| Formula | Symmetry | Case | Theory | (+/0) level relative to the valence band maximum [eV] | (+/0) level's depth below the conduction band minimum [eV] |
|---|---|---|---|---|---|
| Ca2Pt3O8 | R-3m | Cl_O center, Wyckoff 6c, x = 0, y = 0, z = 0.1 | HSE06 | 1.12 | 1.79 |
| CdInPSe | R3m | H_i center | r2SCAN+rVV10 with HSE06 band edges | 1.35 | 0.01 |